Calculations on the transition state of hydrogen in-diffusion at the (10$\bar{1}$1) surface of ruthenium (15.1×10¹⁴ H atoms/cm² adlayer (10 per cell), weakest-bound atom, others on the surface, between most stable sites at ≤ 2.15 Å and 2.15–4.3 Å depth) with rev-vdW-DF2 yield a vibrational frequency of H in the fixed host (lower of two modes across the path) of 1625 cm⁻¹ and a vibrational frequency of H in the fixed host (higher of two modes across the path) of 1830 cm⁻¹.
Calculations on interstitial H in the subsurface of Si-terminated TaSi$_2$(10$\bar{1}$2) (9.8 H/nm² adlayer (10 per cell), weakest-bound atom placed in its most stable position 2.15 to 4.3 Å beneath the surface, all others adsorbed) with rev-vdW-DF2 yield a vibrational frequency of H in the fixed host (lowest of three modes) of 540 cm⁻¹, a vibrational frequency of H in the fixed host (middle of three modes) of 1099 cm⁻¹ and a vibrational frequency of H in the fixed host (highest of three modes) of 1465 cm⁻¹.
Calculations on subsurface interstitial H under the ferromagnetic Co(0001) surface (10.5 H/nm² adlayer (5 per cell), weakest-bound atom placed in its most stable position 2.15 to 4.3 Å beneath the surface, all others adsorbed) with rev-vdW-DF2 yield a vibrational frequency of H in the fixed host (lowest of three modes) of 928 cm⁻¹, a vibrational frequency of H in the fixed host (middle of three modes) of 953 cm⁻¹ and a vibrational frequency of H in the fixed host (highest of three modes) of 963 cm⁻¹.
With rev-vdW-DF2, we obtain for the transition state for diffusion of H into the stepped Rh(211) surface (the most weakly bound atom of an adsorbed layer of 15.5 H atoms/nm² (11 per cell), with the others left on the surface, between its most stable site on the surface and that up to 2.15 Å deep) a vibrational frequency of H in the fixed host (lower of two modes across the path) of 1534 cm⁻¹ and a vibrational frequency of H in the fixed host (higher of two modes across the path) of 1629 cm⁻¹.
With r²SCAN, we obtain for one additional H atom incorporated in an amorphous Ru$_{37}$Ta$_{37}$N$_{26}$ matrix (in one cell, at the most stable site, with nearby atoms Ta 1.88, Ta 2.00, N 2.40 Å away) (remark: a learned potential made the glass) a vibrational frequency of H in the fixed host (lowest of three modes) of 745 cm⁻¹, a vibrational frequency of H in the fixed host (middle of three modes) of 1090 cm⁻¹ and a vibrational frequency of H in the fixed host (highest of three modes) of 1510 cm⁻¹.